Q: What does revTPSS give for Heusler Co2FeIn [#225]?
A: The magnetic moment is 1.28 μ_B/atom.